Calculated properties

Calculations on Au6Ag3Ra2 (R-3c, no. 167) (spin-restricted) with DFT-r2SCAN yield a density of 12.41 g/cm^3, a cohesive energy per atom of 3.35 eV/atom and a Fermi-level density of states of 0.272 per eV per atom.

Calculations on CuSbSe2 (P3m1, no. 156) with r2SCAN+rVV10 yield a density of 6.15 g/cm^3, a ΔE vs. competing phases of 46 meV/atom and a cohesive energy per atom of 3.28 eV/atom.